formula  space group  theory  result
rhombohedral Cu3NbO12Ti3  R-3  r2SCAN meta-GGA  mean Bader charge on copper atoms 1.27 e; mean Bader charge on titanium atoms 2.37 e; mean Bader charge on niobium atoms 2.89 e; mean Bader charge on oxygen atoms -1.15 e
orthorhombic AlBaN5O3Si4  Cmc21  r2SCAN meta-GGA  number of 5p electrons per barium atom in filled states 5.9; barium 5p band centre (filled states only, valence band top at zero) -11.99 eV; number of 3p electrons per aluminum atom in filled states 0.8; aluminum 3p band centre (filled states only, valence band top at zero) -4.25 eV; number of 3p electrons per silicon atom in filled states 1.1; silicon 3p band centre (filled states only, valence band top at zero) -5.42 eV